Simulation summary

Ni substituting for Ga at the Ga core of an intrinsic (vacancy-type) Frank partial in GaAs [F4̄3m, no. 216] (Burgers vector b = 1/3⟨111⟩, dislocation line ∥ ⟨110⟩, stacking fault plane (111), most stable core found, defect spacing along the line 16.0 Å) was studied in DFT (r2SCAN), where its shortest interatomic distance to Ni at the core in charge state 0 equals 2.32 Å, its Löwdin atomic charge of Ni at the dislocation core (defect charge state 0) equals 0.67 e, its Hirshfeld magnetic moment of Ni at the dislocation core in charge state 0 equals 0.68 μB, its distance of the lowest-energy site from the dislocation core centre, charge state 0 equals 0.3 Å and its ΔV/V (Voronoi) of its most favorable site in the clean core (q = 0) equals 9.4 %.